* hexagonal V4AuGeC2 in P-6m2: r2SCAN electric field gradient Vzz at C 0.05 ×10²¹ V/m²
* tetragonal CaLa4Pt4 in I4/m: r2SCAN electric field gradient Vzz at Pt -12.0 ×10²¹ V/m², quadrupole asymmetry parameter for platinum 0.31
* triclinic CsHg2MnBr8 in P-1: r2SCAN+U+rVV10 electric field gradient Vzz at Hg 27.0 ×10²¹ V/m², quadrupole asymmetry parameter for mercury 0.55
* monoclinic La2CuIrO6 in C2/m: r2SCAN+U electric field gradient Vzz at Ir -28.1 ×10²¹ V/m², quadrupole asymmetry parameter for iridium 0.12, abs(CQ) for Ir 554 MHz, highest Ir NQR frequency 277 MHz
* Ca5PtGa2 in I4/mcm: r2SCAN electric field gradient Vzz at Pt -9.90 ×10²¹ V/m², quadrupole asymmetry parameter for platinum 0.00
* HfZrAuC in R3m: r2SCAN electric field gradient Vzz at C 0.20 ×10²¹ V/m²
* rhombohedral PdPtAu2 in R3m: r2SCAN electric field gradient Vzz at Pt -8.69 ×10²¹ V/m², quadrupole asymmetry parameter for platinum 0.00
* monoclinic Pb2HgO2IBr in Cm: r2SCAN+rVV10 electric field gradient Vzz at Hg -55.1 ×10²¹ V/m², quadrupole asymmetry parameter for mercury 0.20, abs(CQ) for Hg 516 MHz, highest Hg NQR frequency 260 MHz